r2SCAN+rVV10 run on NiBiO3(111) slab in #14 finished: vacuum work function = 5.65 eV
DFT (r2SCAN) run on PdTlPb in Fmmm finished: magnetic moment per atom = 0.00 μB per atom
DFT (r2SCAN) run on NaZn2GaSe4 in I-42m, (101) surface finished: ionization energy = 5.35 eV
r2SCAN+U run on SrNi2(AsO4)2 in R-3, (0001) surface (remark: perhaps lowered by a distortion) finished: surface formation energy = 1.25 J/m^2
r2SCAN+rVV10 run on AlCd2CuTe4 in #121 finished: magnetic moment per atom = 0.00 μB per atom
r2SCAN+rVV10 run on GaGe2Bi in #122 finished: blueshift of the highest-frequency Raman-active mode under 1% linear compression = 13.1 1/cm
rev-vdW-DF2 run on Nb5S2 in #139 finished: E_form = -0.61 eV per atom
Boltzmann equation in r2SCAN run on TaNa5O5 in #15 finished: off-diagonal fraction κOD/κL at 300 K (BTE, r2SCAN) = 14.80 %, r2SCAN anisotropy ratio (max/min) of the lattice thermal conductivity κL at 300 K = 1.4, lowest directional κL at 300 K (r2SCAN) = 2.64 W/m·K, r2SCAN average phonon linewidth-to-frequency ratio at 300 K = 3.3 %, directionally averaged lattice thermal conductivity κL at 300 K from the r2SCAN phonon BTE = 3.07 W/m·K
DFT (r2SCAN) run on Sr2HgN in Cmcm finished: E_form = -0.66 eV per atom
DFT (r2SCAN) run on Mo2W3Nb4 in #164 finished: second-highest principal plasma energy divided by the highest = 1, α_sol (flat surface) = 34 %, visible light transmittance of a film 200 nm thick = 0.00 %, −ε1/ε2 at 555 nm = 0.05, reflectance (555 nm) = 58 %, absolute reflectance anisotropy between polarizations at 555 nm = 0 points
DFT (r2SCAN) run on AlS in R3m finished: theoretical density = 2.16 g/cm3, formation energy with respect to competing phases = 18 meV atom⁻¹, crystal binding energy relative to isolated atoms = 4.29 eV per atom
DFT (r2SCAN) run on AlCd2AgS4 in #121 finished: theoretical density = 4.35 g/cm3, formation energy with respect to competing phases = 0 meV atom⁻¹, crystal binding energy relative to isolated atoms = 3.41 eV per atom